Computed values

When the (0001) facet of low quartz (SiO2) (9.1 Å slab) is calculated with hybrid DFT (HSE06), the IP is 9.57 eV. When SiO2 (amorphous) is measured, the ionisation energy is 9.4 eV. We ran DFT-LDA on the trirutile MgTa2O6(001) surface (9.2 Å slab) and found that its IP is 7.69 eV. When the phenacite-type Ge3N4(0001) surface (6.2 Å slab) is calculated with HSE06@PBE, the IP is 7.05 eV. When the (001) surface of HfGeO4 in P2/c (9.9 Å film) is calculated with HSEsol, the IP is 6.95 eV. We ran PBE+D3(BJ) on a free-standing 2D crystal of SnSSe in P63mc (2-layer) (remark: doubtful) and found that its IP is 6.35 eV. When the GeSi5(11-20) surface in P3m1 (hydrogen-terminated film, 3.9 Å thick) is calculated with HSE06@PBE, the IP is 5.49 eV. We ran DFT (PBEsol) on the Al2AsBi(11-20) surface in R3m (4.3 Å slab) and found that its IP is 4.94 eV. We ran DFT (PBE) on the (110) surface of galena (PbS) in Fm-3m (8.3 Å film) and found that its IP is 4.42 eV. In experiments on PbS (Fm-3m), the ionisation energy is 5 eV (photoemission threshold).